| formula | space group | case | functional | remark | result |
|---|---|---|---|---|---|
| B2 FeAl | - | uniaxial [110] strain of -1% | MEAM (force field) | - | elastic strain energy 0.471 meV atom⁻¹; uniaxial stress (tension positive) -1.183 GPa |
| tetragonal Ti3Fe2Pt | P4/mmm | - | PBEsol | - | softest optical mode frequency at q = 0 (negative if unstable) 66.89 1/cm |
| tetragonal FeCoPd6 | P4/mmm | external pressure of 10 GPa | MS-PBEl | - | calculated VBM–CBM gap 0.00 eV |
| trigonal NaSr3Ta2O9 | P-3m1 | - | MACE-MPA-0 (machine-learned potential) | - | softest optical mode frequency at q = 0 (negative if unstable) -152.5 1/cm |
| Ge4SSe3 | Pm | +1% uniaxial strain along [010] | rev-vdW-DF2 | - | average volume per atom 23.0 Å3/atom |
| triclinic W2MoSe3STe2 | P1 | P1 ordered phase, 38% dissimilar pairs | evGW0@r2SCAN | - | calculated VBM–CBM gap 1.43 eV |
| C4F6 | R-3m | at 1.5 GPa | HSE06+D3 | doubtful | directional harmonic mean hole mass ⟨1/mh*⟩⁻¹ 7.906 mₑ |
| hexagonal Ca3N2 | P63/mmc | - | r2SCAN | - | directional harmonic mean hole mass ⟨1/mh*⟩⁻¹ 1.693 mₑ; median photon energy of the optical transitions 4.744 eV |